Simulation summary

formula	symmetry	functional	result
AlRuVTa	F4̄3m, no. 216	r²SCAN	convex hull distance ΔE_hull 16 meV per atom
AgRb₂F₅	P4/mmm, no. 123	r²SCAN	convex hull distance ΔE_hull 18 meV per atom
Sr3Ru(CN)3	P63/m	r²SCAN	convex hull distance ΔE_hull 0.0 meV per atom; cohesive energy of the solid 5.57 eV/atom
CeSi	Pnma	r²SCAN	convex hull distance ΔE_hull 11 meV per atom
Sr₈AsN₄	F4̄3m, no. 216	r2SCAN+rVV10	convex hull distance ΔE_hull 108 meV per atom; cohesive energy of the solid 3.69 eV/atom; crystal density 3.83 g/cm^3
Cr₃CuO₈	C2/m, no. 12	r2SCAN+U	convex hull distance ΔE_hull 41 meV per atom
Al₃Mn₂V₃	Immm, no. 71	r²SCAN	convex hull distance ΔE_hull 34 meV per atom
InRh₂Ba	R3̄m, no. 166	r²SCAN	convex hull distance ΔE_hull 6 meV per atom
ZnRhMg₆Ba₂	R3̄m, no. 166	r²SCAN	convex hull distance ΔE_hull 44 meV per atom; cohesive energy of the solid 2.31 eV/atom; density of states at the Fermi energy 0.56 per eV per atom; unenhanced Sommerfeld coefficient γ 13.2 mJ/(mol K²); crystal density 3.51 g/cm^3
BiBa₂F₈	Imm2, no. 44	r²SCAN	convex hull distance ΔE_hull 52 meV per atom; cohesive energy of the solid 4.52 eV/atom; formation enthalpy with spin-orbit coupling -3.256 eV/atom
Al₂GaV₆	P1̄, no. 2	r²SCAN	convex hull distance ΔE_hull 97 meV per atom
Ca₅Sb₂As	Pnma, no. 62	r2SCAN+rVV10	convex hull distance ΔE_hull 0.0 meV per atom; cohesive energy of the solid 3.73 eV/atom; crystal density 3.71 g/cm^3; formation enthalpy with spin-orbit coupling -1.268 eV/atom
Sm3Co3Ga	Cmcm	r²SCAN	convex hull distance ΔE_hull 50 meV per atom
BaCeAu2Sn2	P-3m1	r²SCAN	convex hull distance ΔE_hull 5 meV per atom
In₂Zn₄Zr₃	C2/m, no. 12	r²SCAN	convex hull distance ΔE_hull 29 meV per atom
V₄Yb₃GdO₁₆	C222, no. 21	r²SCAN	convex hull distance ΔE_hull 2 meV per atom
SnIn₄Mg	P6̄m2, no. 187	r²SCAN	convex hull distance ΔE_hull 108 meV per atom
Sm3DyN4	Pm-3m	r²SCAN	convex hull distance ΔE_hull 14 meV per atom
MnRbH₂Cl₈	P1̄, no. 2	r2SCAN+U+rVV10	convex hull distance ΔE_hull 90 meV per atom; crystal density 2.47 g/cm^3